First-principles data

At the r2SCAN+rVV10 level, Se substituting for Br in BeBr2 (Ibam) (5% Se) shows a cell spin magnetic moment of 1 Bohr magnetons and a highest spin moment of any atom of 0.517 Bohr magnetons.